{"formula": "CdCs6Ge6Tl6", "sg": "R-3", "case": "(01-12)-oriented surface", "xc": "DFT-PBEsol", "remark": "perhaps lowered by a distortion", "specific surface energy [J m-2]": 0.2}
{"formula": "Cs2GeO4Sr", "sg": "P21/c", "case": "temperature: 300", "xc": "DFT-HSE06", "lattice thermal conductivity along the most conductive direction at 300 K from the Boltzmann transport equation with HSE06 [W/mK]": 0.68, "mean phonon thermal conductivity κ_ph at 300 K for isotopically pure material (Boltzmann transport, HSE06) [W/mK]": 0.64, "four-phonon scattering rate normalized to the total rate for heat-carrying phonons at 300 K (BTE at the HSE06 level) [%]": 17.0, "Λ_50 at 300 K (phonon BTE, HSE06) [nm]": 7.0, "phonon thermal conductivity along a at 300 K from the BTE with HSE06 force constants [W/mK]": 0.59, "κ_L along b at 300 K (BTE, HSE06) [W/mK]": 0.64}
{"formula": "sodium antimonite (NaSbO2)", "sg": "Pca21", "case": "(010)-oriented surface", "xc": "r2SCAN+rVV10", "specific surface energy [J m-2]": 0.1}
{"formula": "cesium stannate (Cs2SnO3)", "sg": "C2/m", "case": "(001)-oriented surface", "xc": "DFT-r2SCAN", "specific surface energy [J m-2]": 0.2}
{"formula": "Cu6GaIn4LuO12", "sg": "P-31m", "xc": "DFT-r2SCAN", "density ρ [g/cc]": 6.63, "energy above the lowest-energy combination of other phases [meV per atom]": 51, "cohesive energy [eV atom⁻¹]": 4.63}
{"formula": "CsHgScTe3", "sg": "Cmcm", "case": "(131)-oriented surface", "xc": "DFT-r2SCAN", "specific surface energy [J m-2]": 0.2}
{"formula": "Br2CaH3KSi", "sg": "Pna21", "case": "temperature: 300", "xc": "Boltzmann equation in r2SCAN", "mean relative phonon linewidth at 300 K (BTE, r2SCAN) [%]": 94.57}
{"formula": "ZnAl2Ge", "sg": "P4/mmm", "xc": "DFT-r2SCAN", "density ρ [g/cc]": 4.90, "energy above the lowest-energy combination of other phases [meV per atom]": 189, "cohesive energy [eV atom⁻¹]": 2.94, "total density of states (TDOS) at E_F [per eV per atom]": 0.35}
{"formula": "LiTaO2", "sg": "R-3m", "xc": "r2SCAN+rVV10", "formation energy per atom [eV atom⁻¹]": -2.4}
{"formula": "I2Tl", "sg": "P21/c", "case": "(010)-oriented surface", "xc": "r2SCAN+rVV10", "remark": "perhaps lowered by a distortion", "specific surface energy [J m-2]": 0.2}
{"formula": "Ag3Cs7", "sg": "P-3m1", "case": "spin-orbit: if heavy", "xc": "r2SCAN with the coupling to phonons", "remark": "relaxed again to a volume 9% larger than its try's", "γ (r2SCAN, with SOC correction if any) [mJ/(mol K²)]": 21.06}
{"formula": "mullite-type Al4Bi2O9", "xc": "r2SCAN+rVV10", "density ρ [g/cc]": 6.28, "energy above the lowest-energy combination of other phases [meV per atom]": -20, "cohesive energy [eV atom⁻¹]": 5.76, "measured": "density 6220 kg/m³, or 6.22 g/cm³"}